{"compound": "atomic H adsorbed on amorphous Si3N4 with 4.3 NH2 and 4.3 NH per nm²", "system": "coverage 0.86 per nm²", "method": "r²SCAN+rVV10", "remark": "a self-trapped state could be lower; one small patch, and a learned potential made the glass; the surface is metastable, as it has a lower form", "shortest H-N bond length between adsorbate and surface [Å]": 1.04}